Calculated properties

Compound & Symmetry & System & Method & Remark & Result \\
\hline
reactant complex of the gas-phase abstraction Sc(Me-amd)Cp2 + H → Sc(CH3NC(CH3)NCH2)Cp2 + H2 & - & doublet; Me-amd: N,N'-dimethylacetamidinate & PBE0-D3(BJ)//ωB97X-D3(BJ) & not checked against measurements & ΔH_298 with respect to the isolated reactants -0.1 kJ mol⁻¹ \\
CHC(O)CHCO adsorbed on the Rh (100) facet & - & - & r2SCAN+rVV10//rev-vdW-DF2 & the same calculation in rev-vdW-DF2 missed its lab check & energy of formation from CH₄(g), H₂O(g) and H₂(g) 4.71 eV \\
pristine Cu(100) & - & C atom (in C5H5; bonded to H and 2 C, and to Cu of the surface; one of 4 alike) of reacted MgCp2 (split into C5H5Mg (on Cu) and C5H5 (on Cu)), surface coverage 0.99 nm⁻² & r2SCAN ΔSCF on r2SCAN+rVV10 geometries & not checked against measurements; other products may be lower & core-level C 1s binding-energy shift (relative to C bonded to H, 2 C and Mg in gaseous MgCp2, after adding the adsorbate-free surface's work function) -1.23 eV; initial-state part of the C 1s shift (relative to C bonded to H, 2 C and Mg in gaseous MgCp2, after adding the adsorbate-free surface's work function) 1.39 eV; final-state (screening) part of the C 1s shift (relative to C bonded to H, 2 C and Mg in gaseous MgCp2, after adding the adsorbate-free surface's work function) -2.62 eV \\
monoclinic ZrO2 & P21/c & Cl on O's site next to Sc on Zr's site, charge -1, spin 1/2, on the O site with 3 Zr at a mean 2.09 Å, about C1 symmetry & PBEsol on HSE06 geometries & - & sum of Cl atomic spin populations 0.01 electrons; sum of O atomic spin populations 0.30 electrons; sum of Sc atomic spin populations 0.00 electrons; sum of Zr atomic spin populations 0.68 electrons \\